## Fe2CoNi in P4/mmm, (110) surface, 6.2 Å film
PBE results
density of states within about 0.2 eV of the Fermi level: 0.924 states/eV per atom
spin polarisation near the Fermi level: -55.04 %
largest spin moment on one atom: 2.928 μB

## orthorhombic AlCuNi in #44
PBEsol results
density of states within about 0.2 eV of the Fermi level: 0.483 states/eV per atom
mean Fermi velocity: 6.132 10⁵ m/s